Computed values

With r2SCAN+rVV10 on rescaled rev-vdW-DF2 geometries, we obtain for I in place of one Si atom in the top plane of the Ni/Si-terminated NiSi(111) surface (axes b < a < c, I relaxes off the site) (remark: the same calculation in rev-vdW-DF2 missed its lab check on pure metals) a reaction energy for substituting I for Si, consuming HI(g) and yielding ½ H2(g) and Si(s) of -0.48 eV and an E_seg (vs. equivalent site 4.9 Å deep, negative when this site is preferred) of -4.24 eV.
Calculations on TiAs (#194) (r2SCAN structure) with r2SCAN + SOC + Boltzmann transport with a constant mean free path (remark: the same calculation in r2SCAN missed its lab check) yield a 1/(e·abs(mean RH)) at 295 K of 2.86 ×10²² cm⁻³ and a ratio of Hall mobility to mean free path (in nm) at 295 K of 0.910 cm² V⁻¹ s⁻¹.
Calculations on CHCH(O)CHC adsorbed on Ru(0001) with r2SCAN+rVV10//rev-vdW-DF2 (remark: the same calculation in rev-vdW-DF2 missed its lab check) yield an energy of formation from CH4(g), H2O(g) and H2(g) of 4.54 eV.
With r2SCAN+rVV10, we obtain for the reaction B-O + NH3 → B-NH2 + H-O of one molecule with one B-O bond in B/P co-doped amorphous silica (3 B and 2 P per 14 Si, Si28B6P4O75 supercell) (at one 1.36 Å bond picked for a low product, with the attacked B bonded to 3 O, and the leaving O to 1 B and 1 Si at an angle of 149° to the bond, at the transition state) (remark: the glass is a bond-switching model) a Bader charge on the attacked B atom of 2.39 e, an atoms-in-molecules (AIM) net charge of the leaving oxygen of -1.51 e, a Bader effective charge of the N atom originating from the molecule of -1.52 e and a partial charge (Bader) on the transferred H of 0.58 e.
Calculations on the initial uptake of bis(diethylamino)silane after the inhibitor aniline (100 Pa; a full layer wherever it stays) on bare Mo(110) as against amorphous SiO2 with 4.1 × 10¹⁴ OH/cm² (precursor at 10 Pa) with transition-state theory on rev-vdW-DF2//r2SCAN+rVV10 (no better than guessing on published processes) (remark: this method missed its lab check on sticking probabilities; first steps on ideal surfaces, not a film's selectivity; one patch of a glass that a learned potential made; the reference surface relaxed to a lower form; the slab has a lower form; this approach missed its lab check on selectivity; uptake on Mo(110) may be too high) yield a log10 uptake rate on Mo(110) minus log10 uptake rate on SiO2 at 150 °C of -18.8, a log10 uptake rate on Mo(110) minus log10 uptake rate on SiO2 at 250 °C of -15.2 and a log10 uptake rate on Mo(110) minus log10 uptake rate on SiO2 at 350 °C of -12.6.
With LAK ΔSCF on r2SCAN geometries, we obtain for an In atom (neighbours O at 2.06, 2.13, 2.13, 2.23 and 2.51 Å; H at 1.79 Å; nearest metal In at 3.16 Å; 1.79 Å from the defect) at interstitial H (charge -1; as H on metal; nearest metals In at 1.8 Å, In at 1.9 Å, In at 2.8 Å, In at 2.9 Å and In at 3.5 Å) in In2O3 with an amorphous structure (remark: not checked against measurements; a learned potential made the glass; usually not the lowest form at this charge; without the cell's charged background, about 0.2 eV higher per unit of positive charge) a core-electron binding energy shift ΔCEBE of In 3d from the In mean in the defect-free film of -0.28 eV.
With DFT (r2SCAN), we obtain for a Ga atom (bonded to 4 O; 3.65 Å from the defect) at interstitial H (charge -1; as H on metal; nearest metals Ga at 1.6 Å, Zn at 2.5 Å, Ga at 2.7 Å, In at 2.9 Å and In at 3.3 Å) in amorphous In-Ga-Zn oxide (In:Ga:Zn = 1:4:1) (remark: not checked against measurements; a learned potential made the glass; usually not the lowest form at this charge; without the cell's charged background, about 0.2 eV higher per unit of positive charge; with the core hole its sign may differ) a Ga 1s XPS binding energy shift (initial-state approximation) referenced to the mean of all Ga sites in the defect-free film of -0.04 eV and an initial-state Ga 1s core-level binding energy shift relative to the same atom in the defect-free structure of -0.36 eV.
Calculations on the reaction [C5H14NSi]* + Mo(MeCp)(CO)2(NO) → MeCp* + [C5H14NSi]Mo(CO)2(NO)* (Mo(MeCp)(CO)2(NO) = dicarbonyl(methylcyclopentadienyl)(nitrosyl)molybdenum) at a full inhibitor layer of (dimethylamino)trimethylsilane (bound by SiMe3(NMe2) → SiC5H14N* + ½ H2; 2.0 per nm²) on clean tungsten (110) surface (1.48 nm² cell, gas at 10 Pa) with transition-state theory on r2SCAN+rVV10 (remark: not checked against measurements; from a constrained structure, not a true saddle; with estimated vibrations) yield a log10 A (s⁻¹), reaction from the adsorbed state, 250 °C of 8.9 and a log k (base 10, k in s⁻¹) for the surface reaction from the adsorbed state at 250 °C of -23.4.